[r2SCAN molecular dynamics] rearranged form of amorphous Si3N4 with NH2 and NH, one impact of a neutral 5 eV H atom, incident along the normal, on a line that passes 1.12 Å from N 4.2 Å below the top and 0.41 Å from Si 5.2 Å below the top, slab at 0 K (remark: not checked against measurements; one trajectory, not a mean; a learned potential made the glass): off-normal exit angle of the reflected H projectile = 31 degrees, θ_scat of reflected H (measured from the incident direction) = 149 degrees